First-principles data

- interstitial H near the interface of Al2O3 on cation-terminated In0.5Ga0.5As(001), 5.1 Å into the amorphous Al2O3 from interface 1, the upper cation-terminated (001) face of In0.5Ga0.5As against Al2O3, bonded to 1 O at charge +1, bonded to 2 Al at charge -1: TASK (remark: one site in one model; one charge is only metastable; includes a wider rearrangement of the stack; the same calculation in HSE06 missed its lab check) transition level above valence band of In0.5Ga0.5As (+1/-1) 2.01 eV